crystal  space group  case  functional  remark  result
Pt10CoNi  P2/m  -  r²SCAN  not the ground state; doubtful  DOS near E_F (about ±0.4 eV) 0.893 states/eV per atom; largest atomic spin magnetic moment 2.400 μ_B
ordered Pt₅Se₀.₅S₃.₅  P1, No. 1  -  PBEsol  -  DOS near E_F (about ±0.4 eV) 0.309 states/eV per atom
MnTiSb₂  P3̄m1, No. 164  up-up-down magnetic order  LDA  -  DOS near E_F (about ±0.4 eV) 0.997 states/eV per atom; spin polarisation near the Fermi level -4.65 %; largest atomic spin magnetic moment 2.714 μ_B; energy difference ΔE with respect to the FM-initialised solution 80.76 meV per Mn atom
Ba2CoB2O6  R-3m  +3.6% biaxial strain in the (0001) plane, other dimensions held  PBEsol  doubtful: the average over energy may be far from the value at the Fermi level itself, and can even change the other way  DOS near E_F (about ±0.4 eV) 0.333 states/eV per atom